With HSE06, we obtain for Pb3Bi2Te6 (R-3m) a calculated least direct gap of 1.00 eV. With r2SCAN+U, we obtain for YCuPt2O6 (Cmmm) a shear modulus of 60 GPa and a Young's modulus of 164 GPa.